Simulation summary

r2SCAN+rVV10 run on tetragonal PaAs2(001) covered by face-centered cubic Pt(100) finished: interface separation energy = 4.03 J/m^2, minimum interfacial distance = 2.66 Å, contact potential across the interface = 1.19 eV
r2SCAN+rVV10 run on tetragonal CuGaSe2(110) covered by orthorhombic P(010) finished: interface separation energy = 0.254 J/m^2, minimum interfacial distance = 3.30 Å, interface dipole = 0.0804 eV